Within PBEsol, a neutral Ag vacancy (site 5 of 7) in AuAg14Zn (Amm2) (32-atom cell, from the pure elements) is found to have a defect formation energy of 0.93 eV. Neutral antisite iodine on the copper sublattice in CuI3 (#2) (supercell size: 32 atoms, chemical potential limit: Cu-rich) was studied in r²SCAN, where its defect formation energy equals 1.22 eV. A neutral silver vacancy (site 1 of 3) in Sc6Ag5Bi (#71) (vs. pure elements, 24 atoms/cell) was studied in PBEsol (remark: doubtful: it relaxed to a cell whose proportions differ from the given one's by over 8%), where its defect formation energy equals 1.35 eV. Within LDA, neutral antisite zinc on the cadmium sublattice (next to 4 S) in Cd2Zn4S5Se (#8) (vs. pure elements, 36 atoms/cell) (remark: doubtful: it includes the strain energy of another functional's geometry) is found to have a defect formation energy of -0.36 eV. A neutral Ca interstitial in CaZnAsH (R-3m) (56-atom cell, from the pure elements) was studied in r²SCAN, where its defect formation energy equals 2.50 eV. A neutral yttrium vacancy in YTiIr2Al (#119) (vs. pure elements, 25 atoms/cell) was studied in r²SCAN, where its defect formation energy equals 4.17 eV. A neutral O vacancy (site 3 of 3) in SrVP2O8 (C2/m) (48-atom cell, from the pure elements) was studied in PBEsol, where its defect formation energy equals 4.42 eV. A neutral zinc vacancy (next to 10 Zn) in ZrPdZn11 (#2) (vs. pure elements, 26 atoms/cell) was studied in PBEsol, where its defect formation energy equals 0.78 eV. Within HSE06, a neutral Ge-on-V antisite (13-fold site) in V6Ge2P (P31m) (27-atom cell, from the pure elements) (remark: doubtful: it includes the strain energy of another functional's geometry) is found to have a defect formation energy of 2.15 eV. Within MS-B86bl, a neutral ruthenium vacancy in RuRh2 (#139) (supercell size: 27 atoms, chemical potential limit: Ru-rich) (remark: doubtful: it includes the strain energy of another functional's geometry) is found to have a defect formation energy of 2.55 eV. A neutral Si vacancy (site 7 of 7) in GeSi7 (Pmn21) (32-atom cell, Si-rich) was studied in HSE06 (remark: doubtful: it includes the strain energy of another functional's geometry), where its defect formation energy equals 3.52 eV. A neutral Al-on-As antisite (site 1 of 5) in In2GaAl2As5 (Imm2) (30-atom cell, from the pure elements) was studied in MACE-MPA-0+D3(BJ) (machine-learned potential), where its defect formation energy equals 2.13 eV. Neutral antisite scandium on the platinum sublattice in Sc3PtC (#74) (vs. pure elements, 30 atoms/cell) was studied in r2SCAN+SOC (remark: doubtful: it includes the strain energy of another functional's geometry), where its defect formation energy equals 3.74 eV. Within PBEsol, a neutral lanthanum vacancy (14-fold site) in La2O (#123) (supercell size: 24 atoms, chemical potential limit: La-rich) is found to have a defect formation energy of 2.03 eV. Within r²SCAN, neutral antisite yttrium on the scandium sublattice in Y2Sc2Ge2N (#139) (vs. pure elements, 35 atoms/cell) is found to have a defect formation energy of 0.85 eV. Neutral antisite antimony on the indium sublattice in InSbTe2 (#123) (vs. pure elements, 32 atoms/cell) was studied in OFR2 (remark: doubtful: it includes the strain energy of another functional's geometry), where its defect formation energy equals 0.84 eV. A neutral native palladium interstitial in PtPd3Te8 (#12) (vs. pure elements, 36 atoms/cell) was studied in r²SCAN, where its defect formation energy equals -0.02 eV. Within BEEF-vdW, neutral antisite copper on the arsenic sublattice (next to 3 Cu) in Sr2NiCuAs2 (#187) (vs. pure elements, 24 atoms/cell) (remark: doubtful) is found to have a defect formation energy of 2.40 eV. Within LDA, a neutral sulfur vacancy in TiCu3S4 (#121) (vs. pure elements, 32 atoms/cell) (remark: doubtful: it includes the strain energy of another functional's geometry) is found to have a defect formation energy of 2.35 eV. Within HSE06, a neutral nitrogen vacancy (site 2 of 7) in Ga6AlN7 (#8) (vs. pure elements, 28 atoms/cell) (remark: doubtful: it includes the strain energy of another functional's geometry) is found to have a defect formation energy of 4.10 eV. Within HSE06, neutral antisite zirconium on the hafnium sublattice in Hf2Zr2C3 (#2) (vs. pure elements, 28 atoms/cell) (remark: doubtful: it includes the strain energy of another functional's geometry) is found to have a defect formation energy of 0.03 eV. Neutral antisite iridium on the tellurium sublattice in Zr6IrTe2 (#157) (vs. pure elements, 27 atoms/cell) was studied in PBEsol, where its defect formation energy equals 1.16 eV. Within PET-OMat-S (machine-learned potential), neutral antisite indium on the scandium sublattice in Sc2Ru3In (#65) (vs. pure elements, 24 atoms/cell) is found to have a defect formation energy of 1.22 eV. A neutral nitrogen vacancy in Mo2AlN (#194) (vs. pure elements, 32 atoms/cell) was studied in r²SCAN, where its defect formation energy equals 0.81 eV.